With r2SCAN, we obtain for a recoiling Si atom in SiO2 (α-quartz structure, bonded to 4 O, 180-atom cell at 0 K, kicked along [0.5 0.5 -1 -0.51], 36° from pointing at a bonded neighbour, on a line that passes 0.7 Å from the O atom 3.4 Å ahead, one trajectory after a recoil of 39.1 eV) (remark: not checked against measurements) a maximum potential energy along the trajectory relative to the perfect crystal of 30.09 eV.
With r²SCAN + T-matrix and Boltzmann transport, we obtain for P_N in β-Si3N4 (6h N site, charge +1, 1 unpaired electron, no free-carrier scattering, averaged over directions) (remark: this method missed its lab check on dopants that give free carriers; the defect's scattering is probably a little low; leaves out scattering by the defect's spin or reorientation; this method makes the pure crystal's conductivity far too high; a defect's relative effect may be much too large) a defect concentration giving ΔκL/κL,0 = −10% at 300 K of 3.4e+18 per cm³ and a defect concentration giving ΔκL/κL,0 = −50% at 300 K of 5e+19 per cm³.
Calculations on the gas-phase dissociation SiH2(SMe2) → SiH(SMe2) + H with PBE0-D3(BJ)//ωB97X-D3(BJ) (remark: not checked against measurements) yield a D_0 of 3.09 eV.
Calculations on C_Te in ZnTe with HSE06 yield a nearest-neighbour C–Zn distance, charge state 0 of 1.99 angstrom, a Δr(C) from the lattice site, q = 0 of 0.62 angstrom, a nearest-neighbour C–Zn distance, charge state -1 of 1.97 angstrom and a Δr(C) from the lattice site, q = -1 of 0.01 angstrom.